{"compound": "orthorhombic MgSnPAs", "space_group": "I212121, No. 24", "method": "TPSS", "calculated smallest direct gap [eV]": 1.104}
{"compound": "TiCu2Ge", "space_group": "P4/mmm", "method": "r2SCAN+rVV10", "energy of formation [eV/atom]": -0.27}
{"compound": "tetragonal TiPt3In2", "space_group": "P4/mmm, No. 123", "system": "with the lattice vectors of TiRh3In2", "method": "optB86b-vdW", "density of states within about 0.2 eV of the Fermi level [states/eV per atom]": 0.572}
{"compound": "tetragonal Cs2HgGeSe4", "space_group": "I-4, No. 82", "method": "PET-OMAD-S (machine-learned potential)", "remark": "without LO-TO splitting", "top optical phonon [cm-1]": 259}